* Pt [Fm-3m, no. 225], S substituting for Pt at an intrinsic stacking fault (ISF) on (111): r2SCAN Bader charge of S (on the site nearest the fault plane) -0.05 e, Bader charge of S (far from the fault) -0.02 e, relaxation volume (far from the fault) 3.1 Å³